Calculated properties

Formula & Symmetry & Case & Functional & Total energy per atom referenced to zero strain [meV atom⁻¹] & Direction-averaged in-plane stress σ$_{ip}$ (positive for tension) [GPa] \\
\hline
ordered Ga$_{0.25}$Al$_{0.75}$N & P-43m & -1.5% biaxial strain in the (111) plane & GGA-PBEsol & 7.718 & -7.537 \\